Calculated properties

At the rev-vdW-DF2 level, H transfer from adsorbed CH<sub>3</sub>CCH<sub>2</sub> to the Ni/Si-terminated NiSi(010) surface (unit cell with b < a < c) to give CH<sub>3</sub>CCH* and H* shows a length of the breaking C-H bond in the transition state of 1.46 angstrom, a modulus of the imaginary harmonic frequency of the transition structure on a rigid slab of 843 cm-1, a Q<sub>ads</sub>^TS (Bader, net) of -1.35 e and a ZPE correction to E<sub>a</sub>,fwd of -0.14 eV.